Computed values

A zirconium–zirconium defect pair (Zr_Al–Zr_Al) in corundum (Al2O3) (charge +1, spin 1/2, about D3 symmetry, nucleus: O with 4 Al at 1.81 to 1.98 Å, 4.49 Å from the atom with the most spin, mean of 6 alike) was studied in r2SCAN on HSE06 geometries, where its oxygen-17 quadrupole coupling constant (QCC) equals 2.45 MHz and its Voronoi spin population of the atom equals 0.001 electrons.

Within DD-PBE0 on HSE06 geometries, a hafnium–oxygen defect pair (Hf_Zr–O_i) in monoclinic ZrO2 (space group P21/c, #14) (charge -1, spin 1/2, about C1 symmetry, nucleus: O with 3 Zr at 2.05 to 2.16 Å, 2.51 Å from the atom with the most spin) (remark: this charge is never the stable one; the sign means little, as η is near 1) is found to have an oxygen-17 quadrupole coupling constant (QCC) of 0.88 MHz.

Within r2SCAN on HSE06 geometries, a fluorine–hafnium defect pair (F_O–Hf_Y) in cubic Y2O3 (charge -2, spin 1, on the Y site with 6 O at a mean 2.28 Å, about C1 symmetry, nucleus: O with 4 Y at 2.21 to 2.32 Å, 2.23 Å from the atom with the most spin) is found to have an oxygen-17 quadrupole coupling constant (QCC) of 0.99 MHz and a Voronoi spin population of the atom of 0.068 electrons.

A nitrogen–titanium defect pair (N_O–Ti_Hf) in HfZrO4 (space group Pc, #7) (polar orthorhombic phase, Hf and Zr in alternate (001) planes, charge 0, spin 1/2, on the O site with 2 Hf and 1 Zr at a mean 2.11 Å, about C1 symmetry, nucleus: O with 1 Hf at 2.05 Å, 1 Ti at 2.07 Å and 1 Zr at 2.16 Å, 2.62 Å from the atom with the most spin) was studied in DD-PBE0 on HSE06 geometries (remark: this charge is never the stable one; the sign means little, as η is near 1), where its oxygen-17 quadrupole coupling constant (QCC) equals 1.65 MHz.

A zinc–hydrogen defect pair (Zn_Ga–H_i) in beta-Ga2O3 (space group C2/m, #12) (charge +1, spin 1/2, on the Ga site with 4 O at a mean 1.84 Å, about C1 symmetry, nucleus: O with 3 Ga at 1.86 to 2.01 Å, 2.43 Å from the atom with the most spin) was studied in r2SCAN on HSE06 geometries, where its oxygen-17 quadrupole coupling constant (QCC) equals 1.49 MHz and its Voronoi spin population of the atom equals 0.227 electrons.

Lu on Hf's site in monoclinic HfO2 (space group P21/c) (charge 0, spin 1/2, about C1 symmetry, nucleus: O with 2 Hf at 2.11 to 2.21 Å and 1 Lu at 2.25 Å, with the most spin) was studied in r2SCAN on HSE06 geometries (remark: a lower, rearranged state exists), where its oxygen-17 quadrupole coupling constant (QCC) equals -11.0 MHz and its Voronoi spin population of the atom equals 0.632 electrons.

An yttrium atom occupying a titanium lattice site (Y_Ti) in rutile (TiO2) (charge 0, spin 1/2, about C1 symmetry, nucleus: O with 3 Ti at 1.95 to 1.99 Å, 2.73 Å from the atom with the most spin) was studied in PBEsol on HSE06 geometries (remark: the sign means little, as η is near 1), where its oxygen-17 quadrupole coupling constant (QCC) equals 0.90 MHz.

An antimony–vacancy defect pair (Sb_Ge–v_Ge) in rutile GeO2 (charge -2, spin 1/2, about C1 symmetry, nucleus: O with 2 Ge at 1.77 to 1.78 Å, 2.94 Å from the atom with the most spin) was studied in PBEsol on HSE06 geometries (remark: the sign means little, as η is near 1), where its oxygen-17 quadrupole coupling constant (QCC) equals -6.19 MHz.

Ti on Hf's site next to interstitial H in HfSiO4 (space group I41/amd) (charge 0, spin 1/2, about C1 symmetry, nucleus: O with 1 Si at 1.62 Å, 1 Hf at 2.11 Å and 1 Ti at 2.17 Å, 2.17 Å from the atom with the most spin) was studied in PBEsol on HSE06 geometries (remark: the sign means little, as η is near 1), where its oxygen-17 quadrupole coupling constant (QCC) equals -2.63 MHz.